Simulation summary

Q: What does r²SCAN give for a (001)-oriented surface of GaCo2Sb (space group C2/m) (remark: on (001), next to Co)?
A: The r²SCAN barrier height E_b for dissociative chemisorption of gaseous CH4 is 0.02 eV, the activation barrier E_a for CH4(ads) dissociation calculated with the r2SCAN functional is 0.57 eV, the r²SCAN transition state energy for dissociative chemisorption of CH4 is 0.02 eV and the E_FS(CH4 dissociation, adjacent fragments, r²SCAN) is -0.45 eV.

Q: What does r²SCAN give for a (010)-oriented surface of orthorhombic Sr2Ge (remark: on (010), C next to Sr, H to Ge and Sr)?
A: The r²SCAN barrier height E_b for dissociative chemisorption of gaseous CH4 is 0.90 eV, the activation barrier E_a for CH4(ads) dissociation calculated with the r2SCAN functional is 1.04 eV, the r²SCAN transition state energy for dissociative chemisorption of CH4 is 0.90 eV and the E_FS(CH4 dissociation, adjacent fragments, r²SCAN) is -0.58 eV.

Task: estimate the r²SCAN result for the (11-1) surface of Ni4B3 (space group C2/c) (remark: on (11−1), next to Ni).
Answer: r²SCAN barrier height E_b for dissociative chemisorption of gaseous CH4 0.59 eV, activation barrier E_a for CH4(ads) dissociation calculated with the r2SCAN functional 0.78 eV, r²SCAN transition state energy for dissociative chemisorption of CH4 0.59 eV and E_FS(CH4 dissociation, adjacent fragments, r²SCAN) 0.02 eV

Task: estimate the r²SCAN result for a (010)-oriented surface of forsterite (Mg2SiO4) (space group Pnma) (remark: on (010), C next to Mg, H to O).
Answer: r²SCAN barrier height E_b for dissociative chemisorption of gaseous CH4 1.25 eV, activation barrier E_a for CH4(ads) dissociation calculated with the r2SCAN functional 1.59 eV, r²SCAN transition state energy for dissociative chemisorption of CH4 1.25 eV and E_FS(CH4 dissociation, adjacent fragments, r²SCAN) 1.04 eV

Task: estimate the r²SCAN result for a (0001)-oriented surface of Al2HfSc2C4 (space group R-3m) (remark: on (0001), C next to Al, H to Al and C).
Answer: r²SCAN barrier height E_b for dissociative chemisorption of gaseous CH4 1.17 eV and r²SCAN transition state energy for dissociative chemisorption of CH4 1.17 eV

Task: estimate the r²SCAN result for a (01-12)-oriented surface of Nd4O5Se (space group P-3m1) (remark: on (01−12), C next to Nd, H to Nd and O).
Answer: r²SCAN barrier height E_b for dissociative chemisorption of gaseous CH4 0.52 eV, activation barrier E_a for CH4(ads) dissociation calculated with the r2SCAN functional 0.72 eV and r²SCAN transition state energy for dissociative chemisorption of CH4 0.52 eV

Q: What does r²SCAN give for a (0001)-oriented surface of Fe3Ta4 (space group P6/mmm) (remark: on the first side of (0001), next to Ta)?
A: The r²SCAN barrier height E_b for dissociative chemisorption of gaseous CH4 is 0.25 eV, the activation barrier E_a for CH4(ads) dissociation calculated with the r2SCAN functional is 0.42 eV, the r²SCAN transition state energy for dissociative chemisorption of CH4 is 0.25 eV and the E_FS(CH4 dissociation, adjacent fragments, r²SCAN) is -0.84 eV.

Task: estimate the r²SCAN result for the (010) surface of Y2PaRu (space group Pnma) (remark: on (010), next to Y).
Answer: r²SCAN barrier height E_b for dissociative chemisorption of gaseous CH4 0.47 eV, activation barrier E_a for CH4(ads) dissociation calculated with the r2SCAN functional 0.61 eV and r²SCAN transition state energy for dissociative chemisorption of CH4 0.47 eV

Q: What does r²SCAN give for a (001)-oriented surface of GaRh3As2 (space group P2_1/m) (remark: on the second side of (001), next to Rh)?
A: The r²SCAN barrier height E_b for dissociative chemisorption of gaseous CH4 is 0.70 eV, the activation barrier E_a for CH4(ads) dissociation calculated with the r2SCAN functional is 0.77 eV, the r²SCAN transition state energy for dissociative chemisorption of CH4 is 0.70 eV and the E_FS(CH4 dissociation, adjacent fragments, r²SCAN) is 0.44 eV.

Q: What does r²SCAN give for a (110)-oriented surface of Sn2Zr2Y3Sb (space group Cmcm) (remark: on (110), C next to Zr, H to Y and Zr)?
A: The r²SCAN barrier height E_b for dissociative chemisorption of gaseous CH4 is 0.42 eV, the activation barrier E_a for CH4(ads) dissociation calculated with the r2SCAN functional is 0.50 eV and the r²SCAN transition state energy for dissociative chemisorption of CH4 is 0.42 eV.

Task: estimate the r²SCAN result for a (0001)-oriented surface of Zn2CaN2 (space group P-3m1) (remark: on (0001), C next to Zn, H to N and Zn).
Answer: r²SCAN barrier height E_b for dissociative chemisorption of gaseous CH4 1.06 eV, activation barrier E_a for CH4(ads) dissociation calculated with the r2SCAN functional 1.14 eV and r²SCAN transition state energy for dissociative chemisorption of CH4 1.06 eV

Q: What does r²SCAN give for the (103) surface of ThRh2Ge2 (space group I4/mmm) (remark: on (103), C next to Th, H to Rh and Th)?
A: The r²SCAN barrier height E_b for dissociative chemisorption of gaseous CH4 is 1.14 eV, the activation barrier E_a for CH4(ads) dissociation calculated with the r2SCAN functional is 1.34 eV, the r²SCAN transition state energy for dissociative chemisorption of CH4 is 1.14 eV and the E_FS(CH4 dissociation, adjacent fragments, r²SCAN) is 1.11 eV.

Q: What does r²SCAN give for a (010)-oriented surface of Ti2ScZn6O4N5 (space group Cmc2_1) (remark: on (010), C next to Sc, H to O and Sc)?
A: The r²SCAN barrier height E_b for dissociative chemisorption of gaseous CH4 is 0.43 eV, the activation barrier E_a for CH4(ads) dissociation calculated with the r2SCAN functional is 0.82 eV and the r²SCAN transition state energy for dissociative chemisorption of CH4 is 0.43 eV.

Q: What does r²SCAN give for the (210) surface of ScNbSi2 (space group P21/m) (remark: on (210), C next to Sc, H to Sc and Si)?
A: The r²SCAN barrier height E_b for dissociative chemisorption of gaseous CH4 is 1.1 eV, the activation barrier E_a for CH4(ads) dissociation calculated with the r2SCAN functional is 1.33 eV, the r²SCAN transition state energy for dissociative chemisorption of CH4 is 1.10 eV and the E_FS(CH4 dissociation, adjacent fragments, r²SCAN) is 0.93 eV.

Task: estimate the r²SCAN result for a (01-14)-oriented surface of SrO (space group P-3m1) (remark: on (01−14), C next to Sr, H to O and Sr).
Answer: r²SCAN barrier height E_b for dissociative chemisorption of gaseous CH4 0.35 eV, activation barrier E_a for CH4(ads) dissociation calculated with the r2SCAN functional 0.53 eV and r²SCAN transition state energy for dissociative chemisorption of CH4 0.35 eV

Q: What does r²SCAN give for a (110)-oriented surface of half-Heusler RuZrTe (remark: on (110), C next to Ru and Zr, H to Ru)?
A: The r²SCAN barrier height E_b for dissociative chemisorption of gaseous CH4 is 0.32 eV, the activation barrier E_a for CH4(ads) dissociation calculated with the r2SCAN functional is 0.58 eV and the r²SCAN transition state energy for dissociative chemisorption of CH4 is 0.32 eV.